1. Zn$_{2}$Al$_{13}$Ga$_{9}$Sr$_{6}$ in C2, no. 5, middle dopant–dopant configuration: HSE06 electronic density of states near the Fermi level (within about 0.4 eV) 0.202 states/eV per atom